DFT results

* interstitial H in amorphous InGaZnO4 of low density (5.24 g/cm³), 168-atom sample no. 1: r²SCAN + transition-state theory (remark: a learned potential made the glass; the activation energy is too high, to judge by measurements) activation energy of the defect's diffusivity at charge +1, 100 to 400 °C 1.34 eV, log10 of the Arrhenius prefactor of the diffusivity in cm²/s for charge +1 between 100 and 400 °C -1.2
* H_i defect in amorphous Ga-Zn oxide, cation ratio Ga:Zn = 1:1, S1 (162-atom structural model): HSE06 + transition-state theory with r²SCAN prefactors (remark: a learned potential made the glass; the activation energy is too high, to judge by measurements) activation energy of the defect's diffusivity at charge +1, 100 to 400 °C 1.30 eV, log10 of the Arrhenius prefactor of the diffusivity in cm²/s for charge +1 between 100 and 400 °C -0.5